Calculated properties

Ba4P3 [Pbam] by r2SCAN with spin–orbit coupling -> bandgap (r2SCAN, SOC included) 0.96 eV
RaSr5Te6 (radium strontium telluride) [C2/m, #12] by r2SCAN+rVV10 -> calculated E_gap 2.09 eV